Calculated properties

Zn_5 on clean InP(110) (most favorable adsorption geometry found, cluster unreacted with the surface) was studied in r2SCAN+rVV10 (remark: this method missed its lab check; the flat form isn't level), where its ΔE per atom relative to bulk metal equals 0.53 eV, its average binding energy per atom of the supported cluster, free-atom reference (positive = bound) equals 1.15 eV and its fragmentation energy into adsorbed clusters of 3 and 2 atoms equals 0.18 eV.